DFT results

Crystal & Space group & Case & Method & Remark & Surface energy γ [J/m2] \\
\hline
CdTiN2 & Pna21 & (210) surface & r2SCAN & may be polar & 1.68 \\
BiAsO$_{3}$ & P-1 & (100) surface plane & r2SCAN+D4 & - & 0.38 \\
Ta10Co10AlGe9 & P-4 & (210) surface, no spin & r2SCAN & - & 2.74 \\
RbKPt & Pnma & (013) surface plane & r2SCAN+rVV10 & - & 0.40 \\
LiLa$_{2}$Mg$_{16}$ & R3m & (01-15) surface plane & r2SCAN & - & 0.88 \\
Hg$_{2}$PoSe & I-42d & (001) surface plane & r2SCAN+rVV10 & - & 0.19 \\
Cu$_{3}$GeS$_{4}$ & P-43m & (100) surface plane & r2SCAN+rVV10 & - & 0.78 \\
La$_{2}$TaNbO$_{2}$N$_{4}$ & Pmn2$_{1}$ & (210) surface plane & r2SCAN & - & 1.29 \\
Pt$_{6}$HfO$_{8}$ & Fm-3m & (311) surface plane & r2SCAN & may be polar & 1.47 \\
K$_{3}$CuO$_{3}$ & P-1 & (101) surface plane & r2SCAN+U & - & 0.39 \\
Al$_{3}$B$_{19}$N$_{16}$ & P-3m1 & (0001) surface plane & r2SCAN & - & 0.06 \\
LaInBiSb & P2$_{1}$/m & (11-2) surface plane & r2SCAN+rVV10 & - & 0.70 \\
MgZn$_{7}$O$_{8}$ & F-43m & (331) surface plane & r2SCAN & may be polar & 1.50 \\
BeCN2 & Cmc21 & (100) surface & r2SCAN & - & 0.46 \\
TlBiSe$_{2}$ & Fd-3m & (210) surface plane & r2SCAN & perhaps lowered by a distortion & 0.25 \\
CaGd2ThAs4 & I4/mmm & (100) surface & r2SCAN & - & 0.69 \\
Ca3NdCu2Al2O10 & P21 & (011) surface & r2SCAN & - & 1.29 \\
Li$_{2}$Pd$_{2}$H$_{3}$ & Cmmm & (100) surface plane & r2SCAN & - & 0.88 \\
ReB$_{3}$ & P6$_{3}$/mmc & (10-12) surface plane & r2SCAN & - & 1.70 \\
Sr$_{2}$Mg$_{2}$Sb$_{3}$ & C2/m & (10-1) surface plane & r2SCAN+rVV10 & - & 0.60 \\
LiCaO & P4/nmm & (110) surface & r2SCAN & - & 0.57 \\
Rb$_{2}$SnTe$_{4}$ & C2/m & (110) surface plane & r2SCAN+rVV10 & - & 0.16 \\
β-NaFeO2-type MgSiN$_{2}$ & - & (210) surface plane & r2SCAN+rVV10 & may be polar & 2.52 \\
Ba$_{2}$AuP & I4$_{1}$/amd & (001) surface plane & r2SCAN+rVV10 & - & 0.51 \\
Rb$_{3}$KSr$_{3}$Bi(CO$_{3}$)$_{4}$SF$_{3}$ & Pmm2 & (010) surface plane & r2SCAN+rVV10 & - & 0.28 \\
LiMoOCl$_{2}$F$_{3}$ & C2/m & (112) surface plane & r2SCAN+rVV10 & - & 0.13 \\
CdAl$_{2}$Te$_{4}$ & Pmm2 & (120) surface plane & r2SCAN+rVV10 & - & 0.45 \\
Al$_{2}$Ge$_{7}$Se & I-4m2 & (001) surface plane & r2SCAN+rVV10 & - & 0.94 \\
Sc$_{2}$Zr$_{2}$GeO$_{6}$(BO$_{3}$)$_{2}$ & C2 & (130) surface plane & r2SCAN & - & 1.21 \\
Zn$_{3}$AsI$_{3}$ & Pmm2 & (011) surface plane & r2SCAN+rVV10 & - & 0.45 \\
PtHg$_{2}$ & P4/mmm & (211) surface plane & PBEsol & - & 0.87 \\
AlWO$_{4}$ & C2/m & (31-1) surface plane & r2SCAN+U+rVV10 & - & 1.79 \\